First-principles data

- NiF3, (11-20) thin film, thickness ~10 Å, Cl replacing the outermost F atoms: HSE03 largest local magnetic moment (spin contribution) 1.723 μB
- Cs2IrClBr5 in I4mm, neutral Cl-on-Br antisite (site 2 of 2), 36-atom simulation cell: GGA-PBEsol density of electronic states g(E) within roughly 0.4 eV on either side of the Fermi level 0.678 states/eV per atom, spin polarization around the Fermi energy -28.50 %, cell spin magnetic moment 3.951 μB, largest local magnetic moment (spin contribution) 0.524 μB
- Be2Zn4SSe5 in P3m1, neutral S-on-Se antisite (site 4 of 5), 48-atom cell, from the pure elements: PET-MAD-S 1.6 (machine-learned potential) E_form -0.44 eV
- Ti3Ir2NiGa3 in P-62m: MACE-MPA-0 (machine-learned potential) lowest zone-center optical phonon frequency (negative if imaginary) 66.64 cm⁻¹
- (10-10)-oriented Rb2NaIrBr6 surface in P-3m1, slab thickness = 12.7 Å: r²SCAN IP 5.16 eV
- EuHg3 in P63/mmc: PET-OMat-S (machine-learned potential) (remark: not the ground state) bulk modulus B0 34 GPa
- 1T-PdSe2: r2SCAN+D3(BJ) unit cell dimension a 3.747 Å, cell length c 4.881 Å, crystallographic density Dx 7.397 g/cc, mean nearest-neighbor separation 2.521 Å, average layer-to-layer distance 4.881 Å; vs experimental value: PdSe2 (distorted pyrite-type orthorhombic, Pbca): density = 6.77 g/cm³
- Nb6NiAu in Pm-3, Pt substituting for Ni, 1 in 4: r²SCAN unit cell dimension a 5.159 Å, average bond length at the dopant site (12 nearest neighbors) 2.915 Å, relative change in mean atomic volume 0.661 %